DFT results

Within r2SCAN, Eu2CoRu3Si4 in C222 is found to have a ΔH_mix relative to EuRu₂Si₂ (I4/mmm) and EuCo₂Si₂ (I4/mmm) of 6.526 meV/atom, a Poisson's ratio (Hill) of 0.219, a longitudinal wave speed cL in a polycrystal of 5.316 km/s, a transverse wave speed cT in a polycrystalline solid of 3.189 km/s and a Debye temperature (elastic) of 409.4 K.